Computed values

When Y<sub>2</sub>HfGa<sub>2</sub> in P4/mbm is calculated with GGA-PBEsol, the formation energy from the elements is -0.5 eV atom⁻¹.
When the (001) surface of perovskite CaPbO<sub>3</sub> (8.5-Å-thick slab) is calculated with r2SCAN+rVV10, the calculated energy band gap is 1.0 eV.
We ran r²SCAN on the (010) surface of SrAuIn in Pnma (4.7-Å-thick slab) and found that its N(E) within ~0.2 eV of E<sub>F</sub> is 0.625 states/eV per atom.
When the (11-20) surface of ordered Hg<sub>0.5</sub>Zn<sub>0.5</sub>S in R3m (7.9-Å-thick slab) is calculated with HSE, the calculated energy band gap is 2.4 eV.
We ran r2SCAN+SOC on the (110) surface of ZrTa<sub>2</sub>Nb<sub>3</sub> in P4/mmm (7.0-Å-thick slab) (remark: doubtful: it includes the strain energy of another functional's geometry) and found that its surface energy σ is 2.1 J/m2.
We ran MACE-MPA-0 (machine-learned potential) on a gallium-for-gold substitution (Ga<sub>Au</sub>) in RhNiAuIn in F-43m (site fraction 1/8) and found that its energy of substitution is -1.5 eV.
We ran GGA-PBEsol on a copper-for-gold substitution (Cu<sub>Au</sub>) (site 1 of 2) in YAu<sub>3</sub> in Pmmn (site fraction 1/24) and found that its N(E) within ~0.4 eV of E<sub>F</sub> is 0.359 states/eV per atom.
When a neutral vacant hafnium site (Va<sub>Hf</sub>) in HfNb<sub>2</sub>AlC<sub>2</sub> in P6<sub>3</sub>/mmc (calculated in a cell of 48 atoms) is calculated with r²SCAN, the average outward breathing displacement of the defect's nearest neighbours is 0.077 Å and the largest displacement of a host atom is 0.080 Å.